| Crystal | Symmetry | Theory | Lowest zone-center optical phonon frequency (negative if imaginary) [cm^-1] |
|---|---|---|---|
| ordered InSe0.25S0.75 | P3m1 | PET-OMAD-S+D3(BJ) (machine-learned potential) | 23.74 |